Computed values

We ran DFT-LDA on InGaBSb$_3$ in No. 9 and found that its hole mass (harmonic mean over directions) is 0.124 m_e.

When mercury selenide (HgSe) in No. 154 (-2.25% [1$\bar{1}$00] uniaxial strain) is calculated with DFT-LDA, the calculated smallest direct gap is 0.519 eV. Experimentally, unstrained HgSe (F-43m) has a band gap of 0.0 eV (zero-gap material).

When Ca2Ge4AsP3 in Pm (+2.25% shear strain between [010] and [001]) is calculated with r2SCAN+rVV10, the mean distance to the nearest neighbour is 2.570 Å, the shortest distance from Ca to its first shell of neighbours is 2.853 Å and the longest distance from Ca to its first shell of neighbours is 2.979 Å.

When W3MoS2Se6 in P3m1 (+0.75% biaxial strain in the (0001) plane) is calculated with GFN1-xTB (tight binding) (remark: doubtful: it relaxed to a cell whose proportions differ from the given one's by over 8%; without LO-TO splitting), the highest zone-center phonon frequency is 430 cm-1.

We ran LC-ωPBE on BaCaOSe in No. 186 (keeping the BaCaOS lattice) and found that its calculated band gap is 8.91 eV.

When the Sc-Ni-Zn compound Sc$_3$Ni$_2$Zn in No. 123 is calculated with PBEsol+DMFT, the largest lasting moment of a d shell in the paramagnet is 0.053 μB, the largest instantaneous moment of a d shell is 1.009 μB and the mass enhancement of the quasiparticles is 1.105.

We ran DFT (r2SCAN) on the Mg-Au-Cu compound Mg$_2$AuCu in No. 123 and found that its resistivity times mean free path, ρλ (in the basal plane) is 9.003 10⁻¹⁶ Ω m² and its resistivity times mean free path, ρλ (along c) is 9.005 10⁻¹⁶ Ω m².

We ran r2SCAN+D3(BJ) on Li5InO4 in C2/m (remark: doubtful) and found that its hole mass (harmonic mean over directions) is 1.060 m_e.